Calculated properties

Calculations on the gas-phase ion-pair formation e⁻ + BMe2(NHMe) → BMe2⁺ + NHMe⁻ + e⁻ with r2SCAN-D4//ωB97X-D3(BJ) (remark: not checked against measurements) yield a thermochemical threshold at 0 K of 11.07 eV. With RPBE, we obtain for Al–vacancy pair on the Hf sublattice in Al₃Hf in I4/mmm (D022 structure) (remark: the same calculation in r2SCAN missed its lab check on diffusion in compounds; its lowest form is 2 × Hf vacancy plus Al interstitial) an effective formation energy at 300 °C and exact stoichiometry of 3.45 eV. With ωB97M-V/SMD//B3LYP-D4 with 12 explicit outer waters, we obtain for the substitution of NH₂OH for H₂O in aqueous [Fe(NH₂OH)(H₂O)₅]²⁺ to form [Fe(NH₂OH)₂(H₂O)₄]²⁺ (ligand, in any protonation state: hydroxylamine) (remark: this method missed its lab check; the method's mean absolute error on like measurements is 1.8 log units) a log10 of the stability constant at 25 °C of -0.9 and a standard reaction free energy ΔG° at 25 °C of 5.2 kJ mol⁻¹. Calculations on CH₃CCC(CH₃)O adsorbate on RuAl(100), Al-terminated with r2SCAN+rVV10//rev-vdW-DF2 (remark: the same calculation in rev-vdW-DF2 missed its lab check) yield an adsorption energy E_ads (negative = bound) of -2.92 eV and a formation energy E_f with respect to gaseous CH₄, H₂O and H₂ of 5.38 eV. With transition-state theory on optB88-vdW//r2SCAN+rVV10, we obtain for trimethylgallium adsorbed on a full inhibitor layer of aniline (bound by aniline → C6H6N* + ½ H2; 2.6 per nm²), less one molecule per cell, on bare Mo(110) surface (1.54 nm² cell, gas at 10 Pa) (remark: not checked against measurements; with estimated vibrations) a log10 of the equilibrium fractional coverage of the molecular (non-dissociated) precursor state at 250 °C, ignoring its reactions of 0.0. With r²SCAN, we obtain for carbon at the silicon position neighboring germanium at the silicon position in β-silicon nitride (charge -2, C1 symmetry, local vibrational mode: the highest of 2 found about its light atoms, in a phonon gap) (remark: its lab check passed, but had no case like this; further local modes may be missing; may lie within the host's longitudinal optical band) a Δω_harm (¹²C→¹³C at defect C) of -10.6 cm^-1. Calculations on gaseous AlMe(AsH3) (name: (arsine)(methyl)aluminium) with ωB97M-V//ωB97X-D3(BJ) (remark: not checked against measurements; more diffuse functions might bind the anion more; the ion is at best metastable) yield an adiabatic electron affinity (AEA) of -0.08 eV and a vertical detachment energy (VDE) of the anion of 0.18 eV. With HSE06 on r2SCAN+rVV10 geometries, we obtain for Ruddlesden-Popper Sr3Ti2O7 with 2 Al for Ti and 1 O vacancy in 2 formula units (lowest arrangement found, stress-free, space group Cmmm) (remark: not checked against measurements) a theoretical Eg of 4.21 eV. Calculations on an O vacancy (charge +1; the missing O was bonded to 2 In and 1 Ga; nearest metals In at 1.6 Å, Ga at 1.9 Å, Zn at 2.5 Å, In at 2.8 Å and Ga at 3.0 Å) in InGaZnO₄ in a low-density amorphous state at 4.75 g/cm³ with r²SCAN (remark: not checked against measurements; a learned potential made the glass; this form is never the stable one in HSE06) yield an RMS field spread σB of the whole In, Ga and H EPR hyperfine pattern about its center of gravity of 192.7 mT, a root-mean-square width of the entire electron spin resonance spectrum arising from indium, gallium and hydrogen hyperfine interactions (neglecting the nucleus that broadens it most) of 18.5 mT and a normalized participation ratio of the spin density (~170-atom cell) of 0.056. With r²SCAN, we obtain for a Ga atom (bonded to 4 O; 3.63 Å from the defect) at an O vacancy holding one H (charge -1; as H on metal; the missing O was bonded to 2 Ga and 1 Zn; nearest metals Ga at 1.4 Å, Zn at 1.5 Å, Ga at 2.1 Å, Zn at 3.1 Å and Ga at 3.3 Å) in amorphous gallium-zinc oxide (2:1 Ga:Zn) (remark: not checked against measurements; a learned potential made the glass; metals trap two of the electrons, and in HSE06 such forms are almost never as stable as charge +1; without the cell's charged background, about 0.2 eV higher per unit of positive charge; with the core hole its sign may differ) a Ga 1s binding energy shift in the initial-state approximation, relative to the Ga mean in the pristine film of -0.45 eV and an initial-state gallium 1s core-electron binding energy minus that of the same atom without the defect of 0.00 eV. Calculations on wurtzite Al0.75Sc0.25N with Ti on 8.33% of the cation sites and C on 8.33% of the anion sites (stress-free, one quasi-random Al32Sc12Ti4C4N44 cell, single domain) with r²SCAN (remark: the same calculation in r2SCAN+rVV10 missed its lab check) yield a d33 of 19.2 pm/V, a d31 of -6.8 pm/V, a d15 of -1.8 pm/V and an effective piezoelectric coefficient d33,f of a clamped film along c of 11.32 pm/V. With B2GP-PLYP-D3(BJ)//ωB97X-D3(BJ), we obtain for the gas-phase dissociative electron attachment e⁻ + GaMeCl2 → GaCl2 + CH3⁻ (remark: not checked against measurements) a thermochemical threshold at 0 K of 3.22 eV.